1. Mg$_2$N$_2$Zr [No. 164]: PET-OMat-S (machine-learned potential) (remark: without LO-TO splitting) highest phonon wavenumber at q = 0 (without LO–TO splitting) 470 cm-1
2. H$_6$OsTh [No. 166]: DFT-HSE06 (remark: without LO-TO splitting) highest phonon wavenumber at q = 0 (without LO–TO splitting) 2130 cm-1
3. NbSnTi$_2$ [No. 225]: PET-OMat-S (machine-learned potential) (remark: without LO-TO splitting) highest phonon wavenumber at q = 0 (without LO–TO splitting) 244 cm-1
4. Hg$_2$In$_3$Li$_3$Te$_8$ [No. 81]: DFT-r2SCAN (remark: without LO-TO splitting) highest phonon wavenumber at q = 0 (without LO–TO splitting) 318 cm-1